{"formula": "RuAl", "sg": "Pm-3m", "case": "freestanding 0.43-nm-thick (111)-oriented thin film, 5 atomic layers, both faces Al-terminated", "xc": "PBEsol on rescaled r²SCAN geometries", "remark": "functionals differ widely on its moments", "DOS at E_F [states/(eV atom)]": 0.857}
{"formula": "NiSi", "sg": "Pnma", "case": "freestanding 1.11-nm-thick (001)-oriented thin film, 16 atomic layers, both faces Si-terminated and cut 0.59 Å above the next Ni layer", "xc": "PBEsol on rescaled r²SCAN geometries", "DOS at E_F [states/(eV atom)]": 0.380}
{"formula": "WC", "sg": "P-6m2", "case": "random substitution of carbon by hydrogen, 5.9 per 100 lattice sites, or 12% of the C sites", "xc": "r²SCAN on PBEsol geometries", "DOS at E_F [states/(eV atom)]": 0.25}
{"formula": "CoSi", "sg": "P213", "case": "free-standing 1.27 nm thick (111) film, 20 atomic layers, unlike faces with the top one Co-terminated and cut 0.71 Å above the next Si layer", "xc": "PBEsol on rescaled r²SCAN geometries", "remark": "functionals differ widely on its moments", "DOS at E_F [states/(eV atom)]": 0.628}
{"formula": "Ir", "sg": "Fm-3m", "case": "freestanding 1.11-nm-thick (111)-oriented thin film, 5 atomic layers, with 7.8 Cl atoms/nm² adsorbed in an ordered layer on the top face", "xc": "PBEsol + non-self-consistent spin-orbit coupling on rescaled r²SCAN geometries", "density of states at the Fermi energy per conductor atom [states/(eV atom)]": 1.15}
{"formula": "IrAl", "sg": "Pm-3m", "case": "freestanding 1.06-nm-thick (110)-oriented thin film, 5 atomic layers", "xc": "RPBE on rescaled r²SCAN geometries", "DOS at E_F [states/(eV atom)]": 0.414}
{"formula": "Ag", "sg": "Fm-3m", "case": "freestanding 0.41-nm-thick (100)-oriented thin film, 2 atomic layers", "xc": "PBEsol + non-self-consistent spin-orbit coupling on rescaled r²SCAN geometries", "DOS at E_F [states/(eV atom)]": 0.317}
{"formula": "Ir80Si20 in amorphous form", "case": "melt-quenched", "xc": "LDA on PBEsol geometries", "remark": "a learned potential made the glass", "density of states at the Fermi energy N(E_F) [states/(eV atom)]": 0.83}
{"formula": "TiN", "sg": "Fm-3m", "case": "freestanding 0.42-nm-thick (100)-oriented thin film, 2 atomic layers", "xc": "r²SCAN", "DOS at E_F [states/(eV atom)]": 0.579}
{"formula": "VSi2", "sg": "P6222", "case": "oxygen atoms inserted at random interstitial positions, 3.2 per 100 lattice sites", "xc": "LDA on PBEsol geometries", "remark": "the interstitials may not be on their most stable site", "DOS at E_F [states/(eV atom)]": 0.57}
{"formula": "Mo", "sg": "Im-3m", "case": "oxygen atoms inserted at random interstitial positions, 6.0 per 100 lattice sites", "xc": "r²SCAN on PBEsol geometries", "remark": "not fully relaxed", "DOS at E_F [states/(eV atom)]": 0.60}
{"formula": "CaSi", "sg": "Cmcm", "case": "randomly placed Ca vacancies, 6.2 per 100 lattice sites, or 12% of the Ca sites", "xc": "GGA-PBEsol", "DOS at E_F [states/(eV atom)]": 0.32}